Computed values

Q: What does DFT-LDA give for Pt3 Ti2 Zn1 [No. 12]?
A: The calculated band gap is 0.00 eV.

Task: estimate the r2SCAN meta-GGA result for the point defect Se$_{\mathrm{Te}}$ (site 2 of 2) in As2 P1 Te3 Y6 [No. 2] (1 of 9 replaced).
Answer: substitution energy -0.77 eV